Simulation summary

We ran DFT (r2SCAN) on AlTi6Zn5 (#65) and found that its ρλ product along the least favorable axis is 20.9 ×10⁻¹⁶ Ω m².
When Co3RuZr4 (#47) is calculated with DFT (r2SCAN), the ρλ product along the least favorable axis is 14.2 ×10⁻¹⁶ Ω m² and the spin polarisation of the current is 15 %.
When As2Hf6Zn (#189) is calculated with DFT (r2SCAN), the ρλ product along the least favorable axis is 58.1 ×10⁻¹⁶ Ω m².
We ran DFT (r2SCAN) on Mg3Ag2Ga4 (C2/m) and found that its ρλ product along the least favorable axis is 22.0 ×10⁻¹⁶ Ω m².
We ran DFT (r2SCAN) on CuNi14Ta (#123) and found that its ρλ product along the least favorable axis is 13.6 ×10⁻¹⁶ Ω m² and its spin polarisation of the current is 39 %.
We ran DFT (r2SCAN) on AsHfOs (#189) and found that its ρλ product along the least favorable axis is 37.7 ×10⁻¹⁶ Ω m².
When Al3Pd2Sr3 (#62) is calculated with DFT (r2SCAN), the ρλ product along the least favorable axis is 40.1 ×10⁻¹⁶ Ω m².
When ZrCuAs2 (I4/mmm) is calculated with DFT (r2SCAN), the ρλ product along the least favorable axis is 38.1 ×10⁻¹⁶ Ω m².
When HfCu2Zn3 (P6/mmm) is calculated with DFT (r2SCAN), the ρλ product along the least favorable axis is 17.9 ×10⁻¹⁶ Ω m².
When Dy2Ni3Si5 (#72) is calculated with DFT (r2SCAN), the ρλ product along the least favorable axis is 37.0 ×10⁻¹⁶ Ω m².
We ran DFT (r2SCAN) on La3Rh4Bi2Sb2 (P-3m1) and found that its ρλ product along the least favorable axis is 59.4 ×10⁻¹⁶ Ω m².
We ran DFT (r2SCAN) on B6Ir11Mg6 (#47) and found that its ρλ product along the least favorable axis is 42.8 ×10⁻¹⁶ Ω m².